Cs2 Pa1 Se6 Y2 in C2/m was studied in r²SCAN+rVV10, where its vibrational free energy (50 K) equals 20 meV/atom, its vibrational free energy (100 K) equals 14 meV/atom, its vibrational free energy (200 K) equals -13 meV/atom, its vibrational free energy (298 K) equals -52 meV/atom, its vibrational free energy (600 K) equals -216 meV/atom and its vibrational free energy (1000 K) equals -492 meV/atom.